* (001)-oriented Ca₂Ru₃IrSi₄ surface in P4₂/mcm: r2SCAN specific surface energy 1.17 J m-2
* Pt3Bi2Se2 in I213, (110) surface, another cut: r2SCAN specific surface energy 0.59 J m-2
* AcAlN2 in P3121, (11-22) surface: r2SCAN+rVV10 specific surface energy 1.87 J m-2
* (112̄2)-oriented LiBaAs surface in P6̄m2: r2SCAN+rVV10 specific surface energy 0.74 J m-2
* (110)-oriented Ba₂IrTaO₆ surface in Fm3̄m: r2SCAN specific surface energy 1.71 J m-2
* (103)-oriented LaPtGe₂ surface in Immm: r2SCAN specific surface energy 1.01 J m-2
* SrTaAsS in P63mc, (11-21) surface: r2SCAN specific surface energy 0.73 J m-2
* BaRe2P2 in I4/mmm, (001) surface: r2SCAN specific surface energy 0.73 J m-2